Computed values

SrMo₂N₃(201̄) surface [#12]; r²SCAN+rVV10; γ_surf: 1.4 J/m²
perovskite caesium calcium fluoride, no spin; r²SCAN+rVV10; calculated lowest direct bandgap: 8.08 eV
Sr₃Ti₂Nb₂O₁₂ [#146]; r2SCAN; E_form: -3.3 eV per atom
Ba₃Pd₂Au₂ [#71]; r2SCAN; V/N: 30 Å³ per atom